DFT results

Sc2FeGa4Sn2 [I4/mmm], +1.5% biaxial strain in the (001) plane / PBEsol / cell volume per atom: 18.9 Å³/atom
GaCuSi₂O₆ [R3, no. 146], at a pressure of 5 GPa / HSE06 (remark: doubtful) / harmonic mean of the directional hole effective masses: 4.105 m₀
Ni₂Ge₃ [C2/c, no. 15] / PET-OMat-S (machine-learned potential) (remark: without LO-TO splitting) / ω_max(Γ): 282 cm⁻¹
Pd₃Ni [Cmmm, no. 65] / r2SCAN / bulk modulus: 178 GPa
Bi₃Sn₄In₄Sb [P4̄3m, no. 215] / HSE06 (remark: doubtful: it includes the strain energy of another functional's geometry) / formation energy: 0.15 eV per atom
tetragonal YLiO₂ [I4₁/amd, no. 141] / B1WC / calculated E_g^dir: 5.767 eV
Al₂Co₅Ti₃ [P4/mmm, no. 123], +2.4% (001) biaxial strain / PBEsol+DMFT / long-time d-shell moment in the paramagnet (maximum over sites): 0.397 μ_B / max. instantaneous d moment: 1.604 μ_B / quasiparticle mass renormalization: 1.485
ScAgSe₂ [P3m1, no. 156] / PBEsol (remark: without LO-TO splitting) / ω_max(Γ): 260 cm⁻¹